* Ca2 Li4 Rb1 Sb3 (space group R-3m, rhombohedral): DFT (r2SCAN) magnetization M 0.00 Bohr magnetons per atom
* cobalt(II) pyrovanadate (space group Fdd2, orthorhombic): r2SCAN+U (remark: the magnetic order is undecided) magnetization M 0.00 Bohr magnetons per atom
* MoPoCl2 (space group C2/m): r2SCAN+U+rVV10 largest atom-resolved magnetic moment 2.26 μB, spontaneous magnetization 0.00 T, magnetic energy difference ΔE = E_other − E_FM (lowest-energy other order) -27 meV per magnetic atom
* MgCoSb (space group F-43m): DFT (r2SCAN) V/N 18.3 Å³/atom